Calculated properties

rev-vdW-DF2 gives PbCdO2 (P4mm) (remark: doubtful) an electron effective mass of 0.70 m_e.
r²SCAN+rVV10 gives SnO (Cmce) (started as Cmc21) a formation energy of -1.3 eV/atom. When SnO (P4/nmm) is measured, the formation enthalpy is -285.8 kJ/mol (298 K).
DFT-PBEsol predicts that Hf2Nb2Mo2C5 (Cm, #8) (-1.6% (001) biaxial strain) has a density of states within about 0.4 eV of the Fermi level of 0.346 states/eV per atom, an energy relative to the unstrained cell of 9.863 meV/atom and a mean in-plane stress, positive in tension of -8.274 GPa.
HSE06@PBE gives Mg3Al2N4 (C2/c, #15) a calculated smallest direct gap of 4.048 eV.
PET-OMat-S (machine-learned potential) gives Ti2SiGe (P2_1/m, #11) (+1% (001) biaxial strain) an energy relative to the unstrained cell of 2.177 meV/atom and a mean in-plane stress, positive in tension of 2.233 GPa.
MACE-MPA-0 (machine-learned potential) predicts that ScCrH2 (Pmmm) (+1% uniaxial strain along [001]) has a volume of 10 Å³/atom.
DFT-PBEsol gives Cu3PS3 (R3c, #161) a volume of 17 Å³/atom.
PBE+D3(BJ) gives BiSb3Se3Te3 (Cm, #8) a lattice constant a of 14.81 Å, a lattice constant b of 4.126 Å, a lattice constant c of 9.545 Å, a density of 6.811 g/cm³, a mean distance to the nearest neighbour of 2.791 Å and a β of the conventional cell of 93.70 °.